DFT results

Sr2FeAuS4 (space group Cmcm) was studied in r2SCAN, where its calculated minimum direct energy gap equals 1.31 eV. Within r2SCAN, As1 Ir2 O5 (space group Pnma, No. 62) is found to have a maximum local moment m_max of 0.20 Bohr magnetons, a magnetisation μ_0M of 0.00 T, an abs((N_↑ − N_↓)/(N_↑ + N_↓)) at E_F of 0.00 % and an energy change from FM to the most stable non-FM ordering of -5 meV per magnetic atom. the Cs-Rb-Au compound Cs3Rb2Au5 (space group R-3m, No. 166) was studied in HSE06, where its calculated minimum direct energy gap equals 2.55 eV and its calculated electronic band gap E_g with SOC included equals 2.48 eV. Within r2SCAN, Cu3TaO4 (copper tantalum oxide) (space group R-3, No. 148) is found to have a magnetic moment per atom of 0.0 μB/atom.